When silver-site mercury in AgCuBr2 (space group #160) (1/7 substitution) is calculated with PBE+D4, the net magnetic moment of the simulation cell (spin only) is 0.907 μB and the highest spin moment of any atom is 0.122 μB.

When a neutral titanium monovacancy in LuTiSi (space group #129) (vs. pure elements, 24 atoms/cell) is calculated with DFT-PBE, the E_form is 2.58 eV.

When a neutral As-on-W antisite in WMoP2As2 (space group Cm) (36-atom cell, from the pure elements) is calculated with r2SCAN+rVV10 (remark: doubtful: it includes the strain energy of another functional's geometry), the E_form is 3.37 eV.

We ran DFT-HSE06 on the (100) surface plane of ordered InP0.5As0.5 (space group #31) (film thickness 8.6 Å) and found that its theoretical band-gap energy is 1.64 eV.

When the (001) surface plane of ordered Zr0.5Ti0.5O2 (space group #88) (film thickness 5.2 Å) is calculated with SevenNet-l3i5 (machine-learned potential), the surface energy γ is 0.71 J/m².

We ran DFT-PBEsol on ordered Ta0.5Nb1.5O5 (space group #6) and found that its mixing energy relative to Ta2O5 and Nb2O5 in the Pmmn structure is 1.025 meV/atom.

We ran DFT-PBEsol on the (0001) surface plane of ordered Si0.5Ge0.5 (space group #194) (6.4 Å thick hydrogen-passivated film) and found that its z_max − z_min of the non-H nuclei in the slab is 3.886 Å and its smallest separation between two non-hydrogen atoms is 2.341 Å.

When a neutral W vacancy in HfZrW4 (space group F-43m) (24-atom cell) is calculated with DFT-PBE, the average outward displacement of the defect's nearest neighbors is -0.078 Å and the largest host-atom relaxation distance is 0.085 Å.